Simulation summary

crystal; symmetry; case; theory; remark; A_iso(⁶³Cu) [MHz]
alpha-quartz O2Si; -; Cu replacing Si, charge 0, spin 3/2, about C2 symmetry, nucleus: Cu with 4 O at 1.78 to 1.79 Å, part of the defect and with the most spin; DFT-HSE06; "transition-metal guests' couplings missed their lab check; much of the isotropic part may be the PAW potential's error; the orbital term is left out, and may be large"; -288
α-Al2O3; R-3c, rhombohedral; Cu interstitial, charge +3, spin 1, about S6 symmetry, nucleus: Cu with 6 O at 1.92 Å, part of the defect and with the most spin; DFT-HSE06; "transition-metal guests' couplings missed their lab check; much of the isotropic part may be the PAW potential's error; the orbital term is left out, and may be large"; -295